According to r2SCAN+rVV10, a slab model of the orthorhombic Pca21 Hf<sub>0.5</sub>Zr<sub>0.5</sub>O<sub>2</sub> (111) surface (free-standing, 5 cation layers) (P ∥ c, alternating Hf/Zr planes, 3 H<sub>2</sub>O(ads) per face and 1 H⁺ moved (P+ face → P− face) per 45 Å²) (remark: not checked against measurements) has a mean M–(μ_3-O) bond distance on the face with positive bound charge of 2.14 Å, an average net atomic charge (Bader) of oxygen with 3 cation neighbors at the polarization's positive face of -1.32 e, a mean M–(μ_4-O) bond distance on the face with positive bound charge of 2.17 Å, an average net atomic charge (Bader) of oxygen with 4 cation neighbors at the polarization's positive face of -1.34 e, an average length of the bond from OH to its 1 coordinating metal ion at the positive polar termination of 2.06 Å and a ⟨q<sub>Bader</sub>⟩ for OH coordinated by 1 cation on the positive polar face of -0.67 e.
At the r2SCAN+rVV10 level, a freestanding ZrO<sub>2</sub> thin film with (111) surfaces and 5 cation layers derived from the cubic P-43m structure (bare slab, symmetry preserved) (remark: not checked against measurements; keeps its phase only while its symmetry is held) shows an average M–O_3c bond length at the lower-vacuum-level surface of 2.23 Å, a mean net Bader charge of O with 3 nearest-neighbor cations at the face with the lower E<sub>vac</sub> of -1.34 e, an average M–O_4c bond length at the lower-vacuum-level surface of 2.20 Å and a mean net Bader charge of O with 4 nearest-neighbor cations at the face with the lower E<sub>vac</sub> of -1.35 e.
At the r2SCAN+rVV10 level, an isolated slab with 8 metal-atom layers built from bulk P21/c HfO<sub>2</sub> in the (110) orientation (adsorbate density 5 H<sub>2</sub>O/38 Å² on each face) (remark: not checked against measurements) shows an average metal–oxygen bond distance for surface O bonded to 3 cations of 2.08 Å, a mean net Bader charge of surface O coordinated to 3 metal atoms of -1.30 e, an avg. M–OH bond length (surface OH, bound to 1 cation) of 2.09 Å, a mean net Bader charge of OH attached to 1 cation at the surface of -0.69 e, an average M–OH bond length for surface OH coordinated to 2 cations of 2.14 Å and an average Bader charge of surface OH bonded to 2 cations of -0.68 e.